Within HSE06, Cs2NaAlBrF5 [I4mm] is found to have an effective mass of electrons of 0.49 mₑ. Within PBEsol, Y2In2AlN5 [R-3m] is found to have an effective mass of electrons of 0.38 mₑ. Within r2SCAN, Sc2InAlN4 [P3m1] is found to have an effective mass of electrons of 0.27 mₑ. Within r2SCAN, SrCaW2O8 [I-4] (remark: doubtful) is found to have an effective mass of electrons of 3.31 mₑ. MgZrIrGa [F-43m] was studied in PBEsol, where its effective mass of electrons equals 1.44 mₑ. Within r2SCAN, HfZrSiGeO8 [I-4m2] is found to have an effective mass of electrons of 2.21 mₑ. Within r2SCAN+D3(BJ)-ATM, Sr2Y2AgAuSe2Te4 [Amm2] is found to have an effective mass of electrons of 0.64 mₑ. LaBiO4 [C2/c] was studied in r2SCAN, where its effective mass of electrons equals 0.42 mₑ. Within rVV10, As4SOSe4 [Cm] is found to have an effective mass of electrons of 0.29 mₑ. Cu2ZnSiS2Se2 [Fmm2] was studied in rev-vdW-DF2, where its effective mass of electrons equals 0.14 mₑ. Within TASK, Zr2HfS2Se4 [P3m1] is found to have an effective mass of electrons of 0.59 mₑ. K2NaAsBr2Cl4 [I4/mmm] was studied in PBEsol, where its effective mass of electrons equals 0.49 mₑ. Ba3Sr3B2P2O6 [P-6m2] was studied in r2SCAN, where its effective mass of electrons equals 1.00 mₑ. Within r2SCAN+D3(BJ)-ATM, MgZn5S4Se2 [P3m1] is found to have an effective mass of electrons of 0.19 mₑ. bismuth selenoiodide [C2/m] was studied in MS-PBEl, where its effective mass of electrons equals 0.22 mₑ. MgPbP2 [I-42d] was studied in r2SCAN, where its effective mass of electrons equals 0.10 mₑ. BaBeAsH [P3m1] was studied in PBEsol+D3(BJ), where its effective mass of electrons equals 0.78 mₑ. Cs2K3NaH4Br2 [Amm2] was studied in PBEsol, where its effective mass of electrons equals 0.52 mₑ. Ti4Pt4GeSi3 [I-42m] was studied in PBEsol (remark: doubtful), where its effective mass of electrons equals 0.53 mₑ. Lu3MoO6 [R-3] was studied in PBEsol, where its effective mass of electrons equals 0.62 mₑ. LiTiNO [Pmmn] was studied in r2SCAN (remark: doubtful), where its effective mass of electrons equals 0.92 mₑ. Within r2SCAN, CsAlSe2 [C2/c] is found to have an effective mass of electrons of 0.29 mₑ. Within r2SCAN+D3(BJ), HfZr2S3Se3 [P3m1] is found to have an effective mass of electrons of 0.61 mₑ. Within HSE06, cesium tellurate [I4/mmm] (remark: doubtful) is found to have an effective mass of electrons of 0.70 mₑ.